First-principles data

PBEsol run on Ag1 F12 Li1 Sb2 (space group R-3m, rhombohedral), at 5 GPa finished: dilatation ΔV/V = -10.48 %
PBE run on ordered CoNiSi0.5Ge0.5 (space group P-6m2, hexagonal), at 2 GPa finished: dilatation ΔV/V = -0.977 %